First-principles data

Within GGA-PBEsol, the (10-10) face of trigonal BaRuV2O8 in P-3m1 (14.3 Å slab) is found to have a DOS near E_F (about ±0.2 eV) of 0.376 states/eV per atom, a spin polarisation in the vicinity of the Fermi level of 9.31 % and a highest spin moment of any atom of 1.092 Bohr magnetons.
The (10-10) face of hexagonal Mn5Ni in P-62m (14.8 Å slab) was studied in GGA-PBEsol (remark: doubtful), where its DOS near E_F (about ±0.2 eV) equals 1.134 states/eV per atom, its spin polarisation in the vicinity of the Fermi level equals 11.17 % and its highest spin moment of any atom equals 3.473 Bohr magnetons.
Within HSE, the (100) face of tetragonal TaWN in P4/nmm (7.7 Å slab) (remark: doubtful) is found to have a DOS near E_F (about ±0.2 eV) of 0.454 states/eV per atom.
Within rev-vdW-DF2, the (101) face of L10 VRh (8.7 Å slab) is found to have a DOS near E_F (about ±0.2 eV) of 1.255 states/eV per atom.